DFT results

Task: estimate the MACE-MPA-0 (machine-learned potential) result for MgGeN₂ in R3m ((0001) biaxial strain, ε_∥ = +1.5%, ε_⊥ = 0) (remark: without LO-TO splitting).
Answer: highest zone-center phonon frequency 765 cm⁻¹

Task: estimate the LDA result for NbVN2 in P-6.
Answer: calculated band gap 0.00 eV